Crystal & System & Functional & Remark & Share of the VBM partial charge density in layer 6 from the bottom [%] & E$_{CBM}$ at wave vector 0.56 × ΓK w.r.t. the vacuum above the top surface [eV] & Fraction of the CBM state localized on layer 1 from the bottom [%] & Fraction of the CBM state localized on layer 2 from the bottom [%] & Fraction of the CBM state localized on layer 3 from the bottom [%] & Fraction of the CBM state localized on layer 4 from the bottom [%] \\
\hline
a 6-layer stack of WSe2 in AbA BcB AbA CaC AbA BcB stacking & sites lettered from the bottom, anions in capitals & HSE06 on r2SCAN+rVV10 geometries & not checked against measurements & 2 & -3.661 & 3 & 10 & 25 & 37 \\